Computed values

PBE run on Sn₃Te₂ (P2₁/m) finished: mean density of states in a window of roughly ±0.2 eV centred on EF = 0.348 states/eV per atom
PBEsol run on In₃GaN₃Sb (Pmm2) finished: mean density of states in a window of roughly ±0.2 eV centred on EF = 0.136 states/eV per atom
r2SCAN+D3(BJ) run on copper gallium oxide (I4mm), external pressure of 16 GPa (remark: doubtful: the average over energy may be far from the value at the Fermi level itself, and can even change the other way) finished: mean density of states in a window of roughly ±0.2 eV centred on EF = 0.238 states/eV per atom
r2SCAN run on LaFeS₃ (Pm3̄m) finished: mean density of states in a window of roughly ±0.2 eV centred on EF = 0.554 states/eV per atom, spin polarization near the Fermi level = -61.25 %, largest single-site spin moment (m_max) = 2.900 μ_B